Simulation summary

When MnCo$_3$B$_2$ (110) (No. 42) (d$_{slab}$ = 5.4 Å) is calculated with MACE-MPA-0 (machine-learned potential), the surface energy is 2.57 J/m2. When Pd$_5$Au$_4$Bi (110) (No. 123) (d$_{slab}$ = 7.1 Å) is calculated with SevenNet-l3i5 (machine-learned potential) (remark: doubtful: the cells may differ in a second way, such as a distortion that only some of them made, so their differences needn't come from the stated change), the surface energy is 0.79 J/m2. When a (100) slab of YMn2GeSi (No. 107) (5.8 Å film) is calculated with DFT-PBEsol, the surface energy is 2.17 J/m2. When BaRhBiO$_6$ (11-20) (No. 149) (d$_{slab}$ = 10.8 Å) is calculated with SevenNet-l3i5 (machine-learned potential), the surface energy is 0.68 J/m2.